Simulation summary

Crystal	System	Theory	Remark	Mean Born effective charge Z*<sub>aa</sub> of K [e]	Mean Born charge of potassium in the b direction [e]	Mean Z*<sub>cc</sub>(K) [e]	Mean Born effective charge Z*<sub>aa</sub> of Nb [e]	Mean Born charge of niobium in the b direction [e]	Mean Z*<sub>cc</sub>(Nb) [e]
perovskite KNbO3	(111) film at 0% biaxial strain, space group Cm, pseudocubic axes a ≤ b ≤ c	PBEsol on r2SCAN+rVV10 geometries	not checked against measurements; functionals give different space groups	1.16	1.17	1.17	8.13	7.92	7.92